Computed values

compound & system & functional & remark & number of the slab's bonds left broken (between the atoms that remain, after relaxing) & number of new bonds in the slab (between the atoms that remain, after relaxing) \\
\hline
initially bare Si(100), with buckled dimers (p(2×2)), after adding 13.5 F per nm² & one impact of a neutral 25 eV Ne atom, incident along the normal, on a line that passes 0.72 Å from F 1.0 Å above the top and 1.81 Å from Si 0.2 Å below the top, slab at 0 K & r2SCAN molecular dynamics & not checked against measurements; one trajectory, not a mean & 4 & 4 \\